With r2SCAN meta-GGA, we obtain for Ca<sub>4</sub>Sb<sub>2</sub>S (No. 122) a refractive indices for light polarised (across c) of 2.821 and a refractive indices for light polarised (along c) of 2.886.
Calculations on CdTiO3 (Pmc21) with r2SCAN meta-GGA yield a refractive indices for light polarised (along a) of 2.504, a refractive indices for light polarised (along b) of 2.499 and a refractive indices for light polarised (along c) of 2.465.
With r2SCAN and r2SCAN+rVV10, we obtain for Ge2TeS2 (Cc) a refractive indices for light polarised (at θ = 10° from z and φ = 0° from x) of 2.237, a refractive indices for light polarised (at θ = 80° from z and φ = 180° from x) of 2.509 and a refractive indices for light polarised (along b) of 2.806.
With r2SCAN meta-GGA, we obtain for In<sub>2</sub>SnTe<sub>4</sub> (No. 82) a refractive indices for light polarised (across c) of 3.935 and a refractive indices for light polarised (along c) of 3.267.
With r2SCAN meta-GGA, we obtain for delta-magnesium borohydride a refractive indices for light polarised (across c) of 1.623 and a refractive indices for light polarised (along c) of 1.609.
Calculations on Sr<sub>2</sub>Ag<sub>2</sub>TeSeF<sub>2</sub> (No. 99) with r2SCAN meta-GGA yield a refractive indices for light polarised (across c) of 2.414 and a refractive indices for light polarised (along c) of 2.135.
Calculations on K<sub>3</sub>Nb(O<sub>2</sub>)<sub>4</sub> (potassium tetraperoxoniobate) (No. 121) with r2SCAN meta-GGA yield a refractive indices for light polarised (across c) of 1.631 and a refractive indices for light polarised (along c) of 1.636.
With r2SCAN and r2SCAN+rVV10, we obtain for ZnAl<sub>2</sub>Te<sub>3</sub>Se (No. 1) a refractive indices for light polarised (at θ = 51° from z and φ = −62° from x) of 2.624, a refractive indices for light polarised (at θ = 80° from z and φ = 36° from x) of 2.641 and a refractive indices for light polarised (at θ = 41° from z and φ = 137° from x) of 2.669.
With r2SCAN meta-GGA, we obtain for CuMg<sub>2</sub>GaS<sub>4</sub> (No. 121) a refractive indices for light polarised (across c) of 2.317 and a refractive indices for light polarised (along c) of 2.214.
Calculations on MgBeSi<sub>2</sub>As<sub>4</sub> (No. 82) with r2SCAN meta-GGA yield a refractive indices for light polarised (across c) of 3.043 and a refractive indices for light polarised (along c) of 3.111.
Calculations on Sr<sub>2</sub>MgBiSb (No. 36) with r2SCAN and r2SCAN+rVV10 yield a refractive indices for light polarised (along a) of 3.029, a refractive indices for light polarised (along b) of 2.966 and a refractive indices for light polarised (along c) of 3.000.
With r2SCAN and r2SCAN+rVV10, we obtain for LiAsF6·3H2O (P63mc) a refractive indices for light polarised (across c) of 1.427 and a refractive indices for light polarised (along c) of 1.403.
With r2SCAN meta-GGA, we obtain for Ca<sub>10</sub>V<sub>6</sub>O<sub>25</sub> (No. 174) a refractive indices for light polarised (across c) of 1.839 and a refractive indices for light polarised (along c) of 1.823.
Calculations on BaCaMgSbP (No. 36) with r2SCAN and r2SCAN+rVV10 yield a refractive indices for light polarised (along a) of 2.858, a refractive indices for light polarised (along b) of 2.867 and a refractive indices for light polarised (along c) of 2.890.
With r2SCAN meta-GGA, we obtain for Sc<sub>11</sub>Nb<sub>3</sub>O<sub>24</sub> (No. 1) a refractive indices for light polarised (at θ = 50° from z and φ = 44° from x) of 2.163, a refractive indices for light polarised (at θ = 45° from z and φ = −101° from x) of 2.212 and a refractive indices for light polarised (at θ = 72° from z and φ = 150° from x) of 2.226.
With r2SCAN meta-GGA, we obtain for RbB<sub>5</sub>O<sub>6</sub>(OH)<sub>4</sub>·2H<sub>2</sub>O (No. 41) a refractive indices for light polarised (along a) of 1.503, a refractive indices for light polarised (along b) of 1.446 and a refractive indices for light polarised (along c) of 1.444.
With r2SCAN meta-GGA, we obtain for BaAg2GeSe2S2 (C2) a refractive indices for light polarised (at θ = 50° from z and φ = 0° from x) of 2.434, a refractive indices for light polarised (along b) of 2.583 and a refractive indices for light polarised (along c) of 2.658.
Calculations on Zr<sub>7</sub>O<sub>11</sub>N<sub>2</sub> (No. 1) with r2SCAN meta-GGA yield a refractive indices for light polarised (at θ = 64° from z and φ = −66° from x) of 2.344, a refractive indices for light polarised (at θ = 46° from z and φ = 52° from x) of 2.350 and a refractive indices for light polarised (at θ = 55° from z and φ = −175° from x) of 2.367.
Calculations on ZrTiS<sub>6</sub> (No. 6) with r2SCAN meta-GGA yield a refractive indices for light polarised (along z) of 2.432, a refractive indices for light polarised (along a) of 2.902 and a refractive indices for light polarised (along b) of 3.219.
With r2SCAN meta-GGA, we obtain for Sr<sub>2</sub>CaP<sub>4</sub> (No. 43) a refractive indices for light polarised (along a) of 3.082, a refractive indices for light polarised (along b) of 2.879 and a refractive indices for light polarised (along c) of 2.797.
Calculations on Cu2S (P43212) with r2SCAN meta-GGA yield a refractive indices for light polarised (across c) of 3.376 and a refractive indices for light polarised (along c) of 3.496.
Calculations on GeB<sub>4</sub>O<sub>7</sub> (No. 31) with r2SCAN meta-GGA yield a refractive indices for light polarised (along a) of 1.894, a refractive indices for light polarised (along b) of 1.887 and a refractive indices for light polarised (along c) of 1.847.
With r2SCAN and r2SCAN+rVV10, we obtain for Zn<sub>3</sub>In<sub>2</sub>Te<sub>6</sub> (No. 146) a refractive indices for light polarised (across c) of 2.903 and a refractive indices for light polarised (along c) of 2.884.
Calculations on ABW-type RbAlSiO<sub>4</sub> with r2SCAN meta-GGA yield a refractive indices for light polarised (along a) of 1.543, a refractive indices for light polarised (along b) of 1.543 and a refractive indices for light polarised (along c) of 1.548. In experiments on RbAlSiO4 (Pna21), the refractive index is 1.53 (at 589 nm, in the basal plane) and the refractive index is 1.526 (at 589 nm, along c).
With r2SCAN meta-GGA, we obtain for BaSi<sub>6</sub>N<sub>8</sub> (No. 44) a refractive indices for light polarised (along a) of 2.080, a refractive indices for light polarised (along b) of 2.102 and a refractive indices for light polarised (along c) of 2.130.
With r2SCAN meta-GGA, we obtain for In7Te10 (R32) a refractive indices for light polarised (across c) of 2.865 and a refractive indices for light polarised (along c) of 2.976.
With r2SCAN meta-GGA, we obtain for GaAl<sub>2</sub>(PO<sub>4</sub>)<sub>3</sub> (No. 5) a refractive indices for light polarised (along b) of 1.545, a refractive indices for light polarised (at θ = 84° from z and φ = 0° from x) of 1.555 and a refractive indices for light polarised (at θ = 6° from z and φ = 180° from x) of 1.560.
With r2SCAN meta-GGA, we obtain for Mg5Te4S (P3m1) a refractive indices for light polarised (across c) of 2.183 and a refractive indices for light polarised (along c) of 2.206.
Calculations on YSi<sub>3</sub>N<sub>5</sub> (No. 19) with r2SCAN meta-GGA yield a refractive indices for light polarised (along a) of 2.197, a refractive indices for light polarised (along b) of 2.197 and a refractive indices for light polarised (along c) of 2.188.
Calculations on ZnAl<sub>2</sub>GeN<sub>4</sub> (No. 121) with r2SCAN meta-GGA yield a refractive indices for light polarised (across c) of 2.204 and a refractive indices for light polarised (along c) of 2.202.
With r2SCAN and r2SCAN+rVV10, we obtain for BaAg<sub>2</sub>SiSe<sub>4</sub> (No. 121) a refractive indices for light polarised (across c) of 2.653 and a refractive indices for light polarised (along c) of 2.412.
Calculations on Sn<sub>6</sub>SiO<sub>8</sub> (No. 186) with r2SCAN meta-GGA yield a refractive indices for light polarised (across c) of 2.276 and a refractive indices for light polarised (along c) of 2.243.